Formula, System, Method, Remark, Molybdenum 3d5/2 electron binding energy below the Fermi level after calibration against a single experimental peak [eV], ΔBE(Mo 3d5/2) vs. the substrate peak [eV]
uncovered (110) face of molybdenum, "surface Mo atom (bonded to 10 Mo, and to C of the adsorbate; level with the adsorbate-free surface's top heavy atom; one of 2 alike) beside intact adsorbed benzene, areal coverage of 0.89 per square nanometer", PBEsol ΔSCF on r2SCAN+rVV10 geometries, "its lab check passed, but had no case like this", 227.68, -0.22